Computed values

Neutral antisite aluminum on the magnesium sublattice (next to 11 Al and 1 Mg) in Mg$_3$Al$_{13}$ [Amm2] (32-atom cell, Mg-rich) was studied in r²SCAN, where its E$_{form}$ equals -0.04 eV.

Arsenic-site cobalt in Sc$_4$Sb$_2$AsTe [P2/m] (1 in 4) was studied in HSE06, where its average DOS within approximately ±0.4 eV of the Fermi level equals 0.226 states/eV per atom.

Within vdW-DF3-opt1, Sc4Zr5 [I4/mmm] is found to have an average DOS within approximately ±0.4 eV of the Fermi level of 1.373 states/eV per atom.

A neutral La vacancy (next to 4 Bi and 8 La) in La6AlBi [P4/mmm] (32-atom cell) was studied in PBEsol, where its average DOS within approximately ±0.4 eV of the Fermi level equals 1.236 states/eV per atom.